{"compound": "EuBe₁₃", "space_group": "Fm3̄c", "method": "r2SCAN+U", "Curie point Tc [K]": 25, "TMF [K]": 28, "Curie–Weiss temperature [K]": 28, "magnon energy bandwidth [meV]": 3.4}
{"compound": "SrHgGeSe₄", "space_group": "Ama2", "method": "r2SCAN+rVV10", "main component Vzz of the EFG tensor at Hg [×10²¹ V/m²]": -22.5, "Hg-site field-gradient asymmetry parameter": 0.46}
{"compound": "Mg₃PtAl₃Ge₂", "space_group": "P6̄2m", "method": "r²SCAN", "main component Vzz of the EFG tensor at Pt [×10²¹ V/m²]": 10.5, "Pt-site field-gradient asymmetry parameter": 0.00}
{"compound": "VCrNiPt", "space_group": "Pmmm", "method": "r²SCAN", "main component Vzz of the EFG tensor at Pt [×10²¹ V/m²]": 4.41, "Pt-site field-gradient asymmetry parameter": 0.56}
{"compound": "film of tetragonal CdSiAs₂(101) on cubic PbSe(100)", "method": "r2SCAN+rVV10 with HSE06 band edges", "remark": "this method missed its lab check", "conduction band offset of CdSiAs₂ with respect to PbSe [eV]": 0.84}
{"compound": "Si-I", "system": "Ga(Si)-Sn(Si) pair", "method": "HSE06", "remark": "shallow levels aren't counted", "highest stable q [e]": 0}
{"compound": "Rh₃Pt₅", "space_group": "Cmmm", "method": "r²SCAN", "Curie–Weiss temperature [K]": 265}
{"compound": "Ti₄Mn₃Ru", "space_group": "P4/mmm", "method": "r2SCAN with spin–orbit coupling", "m_orb(Ru) for M ∥ c [Bohr magnetons]": 0.011, "orbital magnetic moment of ruthenium with spins along the a axis [Bohr magnetons]": 0.009}
{"compound": "C₂H₆N₄O₄PRb", "space_group": "Fdd2", "system": "for T = 300 K", "method": "r2SCAN+rVV10", "intragrain lattice thermal conductivity along a for a grain size of 100 nm [W m⁻¹ K⁻¹]": 1.0, "b-axis lattice thermal conductivity of a single 100 nm grain [W m⁻¹ K⁻¹]": 1.0, "lattice contribution to the thermal conductivity along c within one grain of size 100 nm [W m⁻¹ K⁻¹]": 0.73}
{"compound": "Ba5Nb2O10", "space_group": "Cmc21", "system": "holes", "method": "HSE06 with spin–orbit coupling", "remark": "The holes are so heavy that they may hop rather than move in bands, which the calculation assumes", "Seebeck coefficient at room temperature and a carrier concentration of 1e+18 cm⁻³ [uV/K]": 781, "Seebeck coefficient at room temperature and a carrier concentration of 1e+19 cm⁻³ [uV/K]": 582, "Seebeck coefficient at room temperature and a carrier concentration of 1e+20 cm⁻³ [uV/K]": 384, "Seebeck coefficient at room temperature and a carrier concentration of 1e+21 cm⁻³ [uV/K]": 186}
{"compound": "Y₈C₅", "space_group": "C2/m", "method": "r²SCAN", "magnetization M [μ_B/atom]": 0.00}
{"compound": "Pt₄SeS₃", "space_group": "P4̄m2", "method": "r²SCAN", "polaron-renormalized hole effective mass [m0]": 0.90}
{"compound": "LaIr₃AuB", "space_group": "P6/mmm", "method": "r²SCAN", "main component Vzz of the EFG tensor at Ir [×10²¹ V/m²]": -24.2, "Ir-site field-gradient asymmetry parameter": 0.72, "magnitude of the Ir quadrupole coupling constant [MHz]": 477, "highest-frequency Ir NQR line [MHz]": 258, "main component Vzz of the EFG tensor at Au [×10²¹ V/m²]": -25.1, "Au-site field-gradient asymmetry parameter": 0.00}
{"compound": "wakefieldite (YVO₄)", "system": "geometry optimized with r2SCAN", "experiment": "refractive index = 2.1 (tetragonal, single crystal, average index), size of the birefringence = 0.2268 (single crystal, at 589 nm, positive uniaxial)", "method": "r2SCAN with independent particles and G0W0's gap, at 589 nm", "n": 2.03, "refractive index anisotropy (Δn)": 0.171}
{"compound": "Na₂In₂IrO₆", "space_group": "C2/m", "system": "recoil-free γ-ray resonance absorption by iridium-193", "method": "r²SCAN", "quadrupole splitting (QS) at the Ir site [mm/s]": -5.18, "main component Vzz of the EFG tensor at Ir [×10²¹ V/m²]": -32.6, "Ir-site field-gradient asymmetry parameter": 0.44}
{"compound": "gurimite (Ba₃V₂O₈)", "system": "Si(V) defect, at the allowed chemical potentials that minimize its formation energy", "method": "r2SCAN with HSE06 band edges", "E_f(q = 0, EF = E_VBM) [eV]": 1.53, "E_f(q = -1, EF = E_VBM) [eV]": 2.98}